First-principles data

Heusler LuNi₂Sn in Fm3̄m, no. 225 by vdW-DF-cx => E_f -0.51 eV atom⁻¹
HfNbCN in P3m1 by DFT-r2SCAN => E_f -1.21 eV atom⁻¹